DFT results

crystal & space group & system & method & remark & result \\
\hline
strontium scandate & No. 40 & (010) in-plane biaxial strain of +1% & r²SCAN & - & elastic strain energy 1.062 meV per atom; half-trace of the in-plane stress tensor (compression negative) 0.996 GPa \\
In7P2As3Sb2 & R3m & -1.5% uniaxial strain along [1-100] & DFT-LDA & - & calculated band gap 0.00 eV \\
HfAg$_{2}$In intermetallic & No. 216 & - & DFT-LDA & - & atomic volume 17.9 A^3/atom \\
MgVGe & P4/nmm & - & GGA-PBEsol & - & DOS within ~0.2 eV of E$_{F}$ 0.532 states/eV per atom; polycrystalline shear modulus in the Voigt-Reuss-Hill approximation 51.85 GPa; isotropic Young's modulus in the Voigt–Reuss–Hill (VRH) scheme 132.0 GPa; c$_{11}$ 139.9 GPa; c$_{12}$ 94.25 GPa; c$_{13}$ 50.19 GPa \\
antiperovskite Mn3HgN & Pm-3m & - & HSE & not the ground state & calculated band gap 0.00 eV \\
TaPtCuZn intermetallic & No. 216 & - & GGA-PBEsol & - & atomic volume 14.5 A^3/atom \\
HfAuAl intermetallic & No. 216 & (001) in-plane biaxial strain of +1% & SCAN & - & elastic strain energy 2.701 meV per atom; half-trace of the in-plane stress tensor (compression negative) 2.179 GPa \\
CdCaF$_{2}$Cl$_{2}$ & No. 10 & - & HSE06+D3(BJ) & doubtful: this method may have relaxed the cell to another structure than the given one & electron band mass 0.46 m_e \\